1. HfO2/SiO2/Si(001) stack with La doping in the dielectric, model's 10 Si atoms bonded to two O and two Si in the Si in a stack: PBEsol on HSE06 geometries (remark: atoms' shifts narrowly missed their lab check; one small model of the interface; the frozen core made Si's shifts 12% too large in test molecules) mean initial-state Si 2p binding-energy shift (relative to the mean line inside the Si) 0.96 eV, lowest initial-state Si 2p binding-energy shift (relative to the mean line inside the Si) 0.74 eV, highest initial-state Si 2p binding-energy shift (relative to the mean line inside the Si) 1.31 eV
2. SiO2 on Si(001) under 1.5% biaxial tension, model's 87 Si atoms bonded to four Si in the Si in a stack: PBEsol on HSE06 geometries (remark: atoms' shifts narrowly missed their lab check; one small model of the interface; the frozen core made Si's shifts 12% too large in test molecules) mean initial-state Si 2p binding-energy shift (relative to the mean line inside the Si) -0.04 eV, lowest initial-state Si 2p binding-energy shift (relative to the mean line inside the Si) -0.46 eV, highest initial-state Si 2p binding-energy shift (relative to the mean line inside the Si) 0.22 eV